Calculated properties

LuScW2N6 [Pc], gap: HSE06, wavelength: 800, thickness: 500 by r2SCAN+rVV10 with independent particles and HSE06's gap, at 800 nm → n at 800 nm (for ħω < direct Eg) 3.63, birefringence Δn at 800 nm for a photon energy below the direct gap 0.200